Calculated properties

| compound | space group | system | theory | remark | result |
|---|---|---|---|---|---|
| MgZnS₂ | No. 1 | ordered variant in P1 | PET-OMAD-S (machine-learned potential) | - | energy difference ΔE with respect to the Cm ordered configuration 2.628 meV per atom |
| Sb₂Se₂Te | No. 160 | +0.75% shear, axes [11-20] and [1-100] | HSE06+D3 | - | theoretical E_gap 0.65 eV |
| Cs₂GeF₂Br₂Cl₂ | No. 69 | - | BLYP | - | theoretical E_gap 2.61 eV |
| Y₃IrZn₂ | No. 123 | - | MACE-MPA-0 (machine-learned potential) | - | compression modulus 75 GPa |
| ZnMgAsO₄F | No. 15 | - | HSE06 | - | theoretical direct band gap 4.760 eV |
| Ta₄V₅ | No. 164 | with the lattice vectors of Ta₄Nb₅ | r²SCAN | - | theoretical E_gap 0.00 eV |
| Ti3VRh4 | I4/mmm | - | PBEsol | - | E_f -0.63 eV per atom |
| ZnSnBi₂ | No. 59 | - | HSE06 | doubtful: it includes the strain energy of another functional's geometry | E_f 0.15 eV per atom |